silanol-terminated SiO$_2$(101) in the α-cristobalite structure, α$_{OH}$ = 4.9 OH/nm² (single silanols only), reaction Hf-O-H* + TiCl4 → Hf-O-TiCl3* + HCl (next cycle's ligand exchange; following O-H* + HfCl4 → O-HfCl3* + HCl and then O-HfCl3* + H2O → O-HfCl2(OH)* + HCl and then O-HfCl2(OH)* + H2O → O-HfCl(OH)2* + HCl and then O-HfCl(OH)2* + H2O → O-Hf(OH)3* + HCl; the grafted Hf is bonded to one O and one OH of the surface), surface supercell of 1.63 nm² / transition-state theory on rev-vdW-DF2//r²SCAN+rVV10 (remark: r2SCAN+rVV10 missed its lab check on barriers; a lower path may exist; other bonds change too; the products lie above the transition state) / log10(rate/s⁻¹) per free site from the gas at 1 Torr, 100 °C: 3.7 / log10(rate/s⁻¹) per free site from the gas at 1 Torr, 200 °C: 3.1 / log10(rate/s⁻¹) per free site from the gas at 1 Torr, 300 °C: 2.7 / log10(rate/s⁻¹) per free site from the gas at 1 Torr, 400 °C: 2.5
(111) face of silicon capped with hydrogen atoms, reaction Si2H6(g) + H* → SiH3* + SiH4(g) (exchange with a surface group; the molecule's Si atom gives one of its own H atoms to the leaving group, and takes the surface's) at a surface Si atom, surface supercell of 1.15 nm² / transition-state theory on RPBE//r²SCAN+rVV10 (remark: not checked against measurements; a higher saddle may lie on the way) / log10(rate/s⁻¹) per free site from the gas at 1 Torr, 400 °C: -12.1 / log10(rate/s⁻¹) per free site from the gas at 1 Torr, 600 °C: -8.7 / log10(rate/s⁻¹) per free site from the gas at 1 Torr, 800 °C: -6.4 / log10(rate/s⁻¹) per free site from the gas at 1 Torr, 1000 °C: -4.9